{"compound": "Cu3SCl2", "space_group": "Imm2", "method": "r²SCAN", "volume [Å³/atom]": 18.9}